Computed values

When the reaction Si-O + H2 → Si-H + H-O of one molecule with one Si-O bond in BSG oxide with a 4:15 B-to-Si atomic ratio (simulation cell Si30B8O72) (at one 1.62 Å bond picked for a low transition state, with the attacked Si bonded to 4 O, and the leaving O to 1 B and 1 Si at an angle of 136° to the bond, with the molecule beside it, before it reacts) is calculated with r2SCAN+rVV10 (remark: the glass is a bond-switching model), the Si(attacked)–O(leaving) distance is 1.62 Å, the Si···H separation of the attacked centre and the guest molecule's attacking atom is 3.54 Å, the H–H separation between the attacking and transferring atoms of the molecule is 0.75 Å and the distance of the transferred hydrogen atom from the leaving oxygen atom is 2.86 Å.

We ran r2SCAN+rVV10 on the reaction Si-O + HF → Si-F + H-O of one molecule with one Si-O bond in amorphous Y2Si2O7 network (in the reactant complex for cleavage of one typical Si–O bond (length 1.67 Å, Si–O–Si angle 123°, Si center bound to 4 O, departing O to 2 Si)) (remark: a learned potential made the glass) and found that its Si(attacked)–O(leaving) distance is 1.67 Å, its interatomic distance from the attacked Si center to the F of the reacting molecule is 4.39 Å, its r(F_mol···H_transferred) is 1.02 Å and its distance of the transferred hydrogen atom from the leaving oxygen atom is 3.69 Å.

We ran r2SCAN+rVV10 on the reaction Si-O + HCl → Si-Cl + H-O of one molecule with one Si-O bond in SiO2 in a low-density amorphous state (in the activated complex for reaction at Si in 4-fold O coordination, cleaving a typical 1.62 Å bond to O that links 2 Si at an angle of 123°) (remark: the glass is a bond-switching model) and found that its Si(attacked)–O(leaving) distance is 2.05 Å, its interatomic distance from the attacked Si center to the Cl of the reacting molecule is 2.15 Å, its r(Cl_mol···H_transferred) is 2.33 Å and its distance of the transferred hydrogen atom from the leaving oxygen atom is 0.97 Å.

When the reaction Si-O + CH3OH → Si-OCH3 + H-O of one molecule with one Si-O bond in amorphous Zn2SiO4 network (encounter complex at a typical 1.62 Å bond, attacked Si 4-fold coordinated by O, leaving O bound to 1 Si and 2 Zn at 120° and 141° to the bond) is calculated with r2SCAN+rVV10 (remark: a learned potential made the glass; other bonds change too), the Si(attacked)–O(leaving) distance is 1.63 Å, the interatomic distance from the attacked Si center to the O of the reacting molecule is 2.87 Å, the r(O_mol···H_transferred) is 1.04 Å and the distance of the transferred hydrogen atom from the leaving oxygen atom is 1.41 Å.

When the reaction Si-O + HCl → Si-Cl + H-O of one molecule with one Si-O bond in amorphous Si4O5N2 network (before reaction, with the molecule sitting by one 1.64 Å bond taken as typical, where the attacked silicon bonds to 3 O and 1 N and the departing oxygen bridges 2 Si at 117°) is calculated with r2SCAN+rVV10 (remark: a learned potential made the glass), the Si(attacked)–O(leaving) distance is 1.64 Å, the interatomic distance from the attacked Si center to the Cl of the reacting molecule is 4.99 Å, the r(Cl_mol···H_transferred) is 1.28 Å and the distance of the transferred hydrogen atom from the leaving oxygen atom is 2.67 Å.

When the reaction Si-O + NH3 → Si-NH2 + H-O of one molecule with one Si-O bond in a-SiO_x with x = 1.5 (simulation cell: Si44O66) (once reacted, at one 1.63-Å bond, selected as giving a low product energy, whose attacked Si carries 4 O and whose leaving O carries 2 Si set at 153° to the bond) is calculated with r2SCAN+rVV10 (remark: the glass is a bond-switching model), the Si(attacked)–O(leaving) distance is 2.69 Å, the interatomic distance from the attacked Si center to the N of the reacting molecule is 1.71 Å, the r(N_mol···H_transferred) is 3.49 Å and the distance of the transferred hydrogen atom from the leaving oxygen atom is 0.98 Å.

We ran r2SCAN+rVV10 on the reaction Si-O + H2S → Si-SH + H-O of one molecule with one Si-O bond in amorphous fluorinated silicon oxide (SiOF) with 7 at.% fluorine (simulation cell Si36F8O68) (at one 1.62 Å bond picked for a low transition state, with the attacked Si bonded to 1 F and 3 O, and the leaving O to 2 Si at an angle of 122° to the bond, with the molecule beside it, before it reacts) (remark: the glass is a bond-switching model) and found that its Si(attacked)–O(leaving) distance is 1.62 Å, its interatomic distance from the attacked Si center to the S of the reacting molecule is 3.70 Å, its r(S_mol···H_transferred) is 1.34 Å and its distance of the transferred hydrogen atom from the leaving oxygen atom is 3.36 Å.

When the reaction Si-O + HCl → Si-Cl + H-O of one molecule with one Si-O bond in amorphous HfSiO4 network (once reacted, at one 1.6-Å bond, selected as giving a low product energy, whose attacked Si carries 4 O and whose leaving O carries 2 Si set at 130° to the bond) is calculated with r2SCAN+rVV10 (remark: a learned potential made the glass; the molecule splits at another bond first; the attacked bond doesn't fully break), the Si(attacked)–O(leaving) distance is 1.84 Å, the interatomic distance from the attacked Si center to the Cl of the reacting molecule is 2.10 Å, the r(Cl_mol···H_transferred) is 2.95 Å and the distance of the transferred hydrogen atom from the leaving oxygen atom is 1.00 Å.